Computed values

formula; space group; case; theory; remark; result
cubic diamond (C); -; complex of substitutional Be and substitutional O, overall spin moment 0 μB when the defect charge is 0, 1 μB when it is -1; r2SCAN meta-GGA; this method missed its lab check; "(0/-) thermodynamic transition level above the valence band edge 1.71 eV; (0/-) thermodynamic transition level below the conduction band edge 2.65 eV"
gas-phase HBr activation by NiCl2 through oxidative addition to yield NiHBrCl2; -; -; PW6B95-D3(BJ) on a saddle from the learned potential OrbMol-v2; "not checked against measurements; DFT didn't confirm this saddle"; E(TS) − E(separated reactants), triplet path 219.0 kJ mol⁻¹
alpha-Al2O3; R-3c; La on Al's site next to a vacancy of O, net spin 1 μB at charge -1 and 0 μB at charge -2; HSE06 hybrid DFT; "the spin is unsure; such barriers missed their lab check, and real ones can be far lower"; "electron capture barrier E_b (classical, CCD, initial charge state q = -1) 0.19 eV; Marcus barrier height for electron trapping at the defect with charge -1 0.19 eV"
Pd in place of one Nb atom in the top plane of the Nb(110) surface; -; -; rev-vdW-DF2; -; "Pd height above the topmost atoms of the clean surface -0.09 Å; deviation of the palladium atom from the regular lattice position 0.09 Å; distance between Pd and the closest Nb atom 2.71 Å; atoms-in-molecules (AIM) charge of palladium -1.06 e; maximum atomic displacement d_max in the host 0.08 Å"
N on O's site with added H near the interface of amorphous Al2O3 on amorphous In3GaZn2O8; -; 2.4 Å into the amorphous In3GaZn2O8 from interface 1; r2SCAN meta-GGA; "one site in one model; includes a wider rearrangement of the stack; the passivant doesn't stay bonded at the defect; its depth differs with its charge; not checked against measurements"; dissociation energy for release of a free H atom, defect charge q = +4 in both initial and final states 3.05 eV
adsorbed gold cluster of 4 atoms on clean RuAl(110); -; lowest total energy among the structures sampled, no cluster-surface reaction; GGA-PBEsol; "the same calculation in r2SCAN+rVV10 missed its lab check; a larger cell may hold a lower, longer shape"; "energy released per atom when isolated adatoms aggregate into the cluster (positive if exothermic) 0.24 eV; detachment energy of one atom to an isolated adatom 0.47 eV; per-atom energy with the bulk metal as zero -0.12 eV; mean adsorption energy per atom relative to free atoms (positive = exothermic) 3.85 eV; fragmentation energy into adsorbed clusters of 2 and 2 atoms 0.51 eV"
N dangling bond bonded to two Si, close to the interface of Si3N4 on polar Al0.25Ga0.75N faces; -; 2.4 Å into the amorphous Si3N4 from interface 2, the N face, (000-1), of Al0.25Ga0.75N against Si3N4, total charge 0, reaction: N-H + H′2 → N-H′ + HH′; RPBE; "one path at one site in one model; an end point may not be fully relaxed; the path dips below its end; not checked against measurements"; ΔE_rxn 0.00 eV
gaseous W(CO)5(SMe2)⁺; -; cation of: pentacarbonyl(dimethyl sulfide)tungsten; ωB97M-V//ωB97X-D3(BJ); -; ground state multiplicity M 2